First-principles data

1. TaMnPt2 (I4/mmm): r²SCAN (remark: metallic, and in good metals electrons carry most of the heat) K/G 2.05, longitudinal acoustic velocity 4.67 km s⁻¹, shear wave velocity 2.54 km s⁻¹, average sound velocity 2.83 km s⁻¹, Debye temperature 340 K, minimum lattice thermal conductivity 0.88 W m⁻¹ K⁻¹
2. CaLaCuSeS<sub>2</sub> (Cmcm): r²SCAN K/G 2.28, longitudinal acoustic velocity 4.14 km s⁻¹, shear wave velocity 2.18 km s⁻¹, average sound velocity 2.44 km s⁻¹, Debye temperature 252 K, minimum lattice thermal conductivity 0.57 W m⁻¹ K⁻¹
3. Zr<sub>5</sub>Al (Cmmm): r²SCAN (remark: metallic, and in good metals electrons carry most of the heat) K/G 2.62, longitudinal acoustic velocity 4.90 km s⁻¹, shear wave velocity 2.47 km s⁻¹, average sound velocity 2.77 km s⁻¹, Debye temperature 295 K, minimum lattice thermal conductivity 0.70 W m⁻¹ K⁻¹
4. SrCuSF (P4/nmm): r²SCAN K/G 2.01, longitudinal acoustic velocity 4.97 km s⁻¹, shear wave velocity 2.72 km s⁻¹, average sound velocity 3.03 km s⁻¹, Debye temperature 353 K, minimum lattice thermal conductivity 0.88 W m⁻¹ K⁻¹
5. DyBi<sub>2</sub>O<sub>4</sub>Cl (P4/mmm): r²SCAN K/G 1.89, longitudinal acoustic velocity 3.97 km s⁻¹, shear wave velocity 2.21 km s⁻¹, average sound velocity 2.46 km s⁻¹, Debye temperature 287 K, minimum lattice thermal conductivity 0.71 W m⁻¹ K⁻¹
6. 1T-ZrS<sub>2</sub> (P-3m1): r²SCAN+rVV10 K/G 1.48, longitudinal acoustic velocity 4.37 km s⁻¹, shear wave velocity 2.61 km s⁻¹, average sound velocity 2.88 km s⁻¹, Debye temperature 303 K, minimum lattice thermal conductivity 0.66 W m⁻¹ K⁻¹
7. Li4CaAs2 (R-3m): r²SCAN K/G 1.14, longitudinal acoustic velocity 5.62 km s⁻¹, shear wave velocity 3.57 km s⁻¹, average sound velocity 3.93 km s⁻¹, Debye temperature 447 K, minimum lattice thermal conductivity 1.0 W m⁻¹ K⁻¹
8. AlPSe (P2<sub>1</sub>/m): r²SCAN+rVV10 K/G 1.77, longitudinal acoustic velocity 3.56 km s⁻¹, shear wave velocity 2.02 km s⁻¹, average sound velocity 2.25 km s⁻¹, Debye temperature 229 K, minimum lattice thermal conductivity 0.49 W m⁻¹ K⁻¹
9. Lu<sub>2</sub>Mo<sub>4</sub>O<sub>15</sub> (P2<sub>1</sub>/c): r²SCAN K/G 1.61, longitudinal acoustic velocity 4.32 km s⁻¹, shear wave velocity 2.52 km s⁻¹, average sound velocity 2.79 km s⁻¹, Debye temperature 334 K, minimum lattice thermal conductivity 0.84 W m⁻¹ K⁻¹
10. C<sub>9</sub>H<sub>6</sub>O<sub>2</sub> (P-1): r²SCAN+rVV10 K/G 2.33, longitudinal acoustic velocity 3.84 km s⁻¹, shear wave velocity 2.01 km s⁻¹, average sound velocity 2.24 km s⁻¹, Debye temperature 313 K, minimum lattice thermal conductivity 0.96 W m⁻¹ K⁻¹
11. RbMg<sub>3</sub>CdSb<sub>3</sub> (Pmm2): r²SCAN+rVV10 K/G 1.89, longitudinal acoustic velocity 3.21 km s⁻¹, shear wave velocity 1.79 km s⁻¹, average sound velocity 1.99 km s⁻¹, Debye temperature 189 K, minimum lattice thermal conductivity 0.38 W m⁻¹ K⁻¹
12. Sc<sub>5</sub>ZnGa<sub>4</sub> (P4/mmm): r²SCAN (remark: metallic, and in good metals electrons carry most of the heat) K/G 2.00, longitudinal acoustic velocity 5.25 km s⁻¹, shear wave velocity 2.88 km s⁻¹, average sound velocity 3.21 km s⁻¹, Debye temperature 361 K, minimum lattice thermal conductivity 0.87 W m⁻¹ K⁻¹
13. Fe2WO6 (Pbcn): r²SCAN+U K/G 2.43, longitudinal acoustic velocity 6.85 km s⁻¹, shear wave velocity 3.53 km s⁻¹, average sound velocity 3.95 km s⁻¹, Debye temperature 536 K, minimum lattice thermal conductivity 1.6 W m⁻¹ K⁻¹
14. Ba<sub>2</sub>Au<sub>4</sub>InSi<sub>3</sub> (P-4m2): r²SCAN (remark: metallic, and in good metals electrons carry most of the heat) K/G 2.51, longitudinal acoustic velocity 3.63 km s⁻¹, shear wave velocity 1.85 km s⁻¹, average sound velocity 2.07 km s⁻¹, Debye temperature 219 K, minimum lattice thermal conductivity 0.51 W m⁻¹ K⁻¹
15. Ta<sub>4</sub>InC<sub>3</sub> (P6<sub>3</sub>/mmc): r²SCAN (remark: metallic, and in good metals electrons carry most of the heat) K/G 1.66, longitudinal acoustic velocity 5.63 km s⁻¹, shear wave velocity 3.25 km s⁻¹, average sound velocity 3.61 km s⁻¹, Debye temperature 454 K, minimum lattice thermal conductivity 1.2 W m⁻¹ K⁻¹
16. MnRuRh<sub>6</sub> (P4/mmm): r²SCAN (remark: metallic, and in good metals electrons carry most of the heat) K/G 1.68, longitudinal acoustic velocity 6.25 km s⁻¹, shear wave velocity 3.60 km s⁻¹, average sound velocity 3.99 km s⁻¹, Debye temperature 497 K, minimum lattice thermal conductivity 1.3 W m⁻¹ K⁻¹
17. RbPtO2 (Cmcm): r²SCAN K/G 2.38, longitudinal acoustic velocity 2.95 km s⁻¹, shear wave velocity 1.53 km s⁻¹, average sound velocity 1.71 km s⁻¹, Debye temperature 182 K, minimum lattice thermal conductivity 0.43 W m⁻¹ K⁻¹
18. ZrRhAl (Pnma): r²SCAN (remark: metallic, and in good metals electrons carry most of the heat) K/G 3.60, longitudinal acoustic velocity 5.44 km s⁻¹, shear wave velocity 2.45 km s⁻¹, average sound velocity 2.76 km s⁻¹, Debye temperature 318 K, minimum lattice thermal conductivity 0.86 W m⁻¹ K⁻¹
19. Ti<sub>2</sub>Fe<sub>2</sub>RhPtAl<sub>2</sub> (P-4m2): r²SCAN (remark: metallic, and in good metals electrons carry most of the heat) K/G 2.10, longitudinal acoustic velocity 5.77 km s⁻¹, shear wave velocity 3.11 km s⁻¹, average sound velocity 3.48 km s⁻¹, Debye temperature 435 K, minimum lattice thermal conductivity 1.2 W m⁻¹ K⁻¹
20. NiGa<sub>2</sub>Cl<sub>8</sub> (C2/c): r²SCAN+U+rVV10 K/G 1.72, longitudinal acoustic velocity 2.86 km s⁻¹, shear wave velocity 1.64 km s⁻¹, average sound velocity 1.82 km s⁻¹, Debye temperature 187 K, minimum lattice thermal conductivity 0.41 W m⁻¹ K⁻¹
21. Y<sub>5</sub>Sb<sub>3</sub> (P6<sub>3</sub>/mcm): r²SCAN+rVV10 (remark: metallic, and in good metals electrons carry most of the heat) K/G 1.67, longitudinal acoustic velocity 4.58 km s⁻¹, shear wave velocity 2.64 km s⁻¹, average sound velocity 2.94 km s⁻¹, Debye temperature 290 K, minimum lattice thermal conductivity 0.61 W m⁻¹ K⁻¹
22. BiVSbO<sub>6</sub> (C2/c): r²SCAN+U K/G 2.25, longitudinal acoustic velocity 5.86 km s⁻¹, shear wave velocity 3.10 km s⁻¹, average sound velocity 3.46 km s⁻¹, Debye temperature 439 K, minimum lattice thermal conductivity 1.2 W m⁻¹ K⁻¹
23. CuAg<sub>6</sub> (I4/mmm): r²SCAN (remark: metallic, and in good metals electrons carry most of the heat) K/G 3.58, longitudinal acoustic velocity 3.82 km s⁻¹, shear wave velocity 1.72 km s⁻¹, average sound velocity 1.94 km s⁻¹, Debye temperature 228 K, minimum lattice thermal conductivity 0.63 W m⁻¹ K⁻¹
24. Zn<sub>3</sub>MnS<sub>4</sub> (P-43m): r²SCAN K/G 2.48, longitudinal acoustic velocity 5.38 km s⁻¹, shear wave velocity 2.75 km s⁻¹, average sound velocity 3.08 km s⁻¹, Debye temperature 337 K, minimum lattice thermal conductivity 0.82 W m⁻¹ K⁻¹
25. Ag<sub>2</sub>Au<sub>6</sub>Zn<sub>3</sub> (C2/m): r²SCAN (remark: metallic, and in good metals electrons carry most of the heat) K/G 6.00, longitudinal acoustic velocity 3.31 km s⁻¹, shear wave velocity 1.22 km s⁻¹, average sound velocity 1.39 km s⁻¹, Debye temperature 162 K, minimum lattice thermal conductivity 0.49 W m⁻¹ K⁻¹
26. Zr4IrBi2 intermetallic (I4/mcm, #140): r²SCAN (remark: metallic, and in good metals electrons carry most of the heat) K/G 1.74, longitudinal acoustic velocity 4.04 km s⁻¹, shear wave velocity 2.31 km s⁻¹, average sound velocity 2.56 km s⁻¹, Debye temperature 264 K, minimum lattice thermal conductivity 0.58 W m⁻¹ K⁻¹
27. Sc<sub>4</sub>Fe<sub>3</sub>Ga<sub>16</sub> (P4/mmm): r²SCAN (remark: metallic, and in good metals electrons carry most of the heat) K/G 1.81, longitudinal acoustic velocity 5.03 km s⁻¹, shear wave velocity 2.84 km s⁻¹, average sound velocity 3.15 km s⁻¹, Debye temperature 370 K, minimum lattice thermal conductivity 0.93 W m⁻¹ K⁻¹
28. Ba<sub>2</sub>PdIn<sub>2</sub> (C2/m): r²SCAN (remark: metallic, and in good metals electrons carry most of the heat) K/G 2.77, longitudinal acoustic velocity 2.74 km s⁻¹, shear wave velocity 1.36 km s⁻¹, average sound velocity 1.52 km s⁻¹, Debye temperature 141 K, minimum lattice thermal conductivity 0.29 W m⁻¹ K⁻¹
29. RhTi<sub>2</sub>S<sub>4</sub> (C2/m): r²SCAN (remark: metallic, and in good metals electrons carry most of the heat) K/G 1.80, longitudinal acoustic velocity 6.36 km s⁻¹, shear wave velocity 3.59 km s⁻¹, average sound velocity 3.99 km s⁻¹, Debye temperature 467 K, minimum lattice thermal conductivity 1.2 W m⁻¹ K⁻¹
30. Y<sub>2</sub>AgSi<sub>3</sub> (Imm2): r²SCAN (remark: metallic, and in good metals electrons carry most of the heat) K/G 1.78, longitudinal acoustic velocity 5.83 km s⁻¹, shear wave velocity 3.30 km s⁻¹, average sound velocity 3.67 km s⁻¹, Debye temperature 403 K, minimum lattice thermal conductivity 0.94 W m⁻¹ K⁻¹
31. BaPt<sub>2</sub>As (I-42d): r²SCAN+rVV10 (remark: metallic, and in good metals electrons carry most of the heat) K/G 4.49, longitudinal acoustic velocity 3.37 km s⁻¹, shear wave velocity 1.40 km s⁻¹, average sound velocity 1.58 km s⁻¹, Debye temperature 156 K, minimum lattice thermal conductivity 0.38 W m⁻¹ K⁻¹
32. CrMn<sub>2</sub>SnN (P4/mmm): r²SCAN (remark: metallic, and in good metals electrons carry most of the heat) K/G 1.58, longitudinal acoustic velocity 5.08 km s⁻¹, shear wave velocity 2.98 km s⁻¹, average sound velocity 3.30 km s⁻¹, Debye temperature 409 K, minimum lattice thermal conductivity 1.1 W m⁻¹ K⁻¹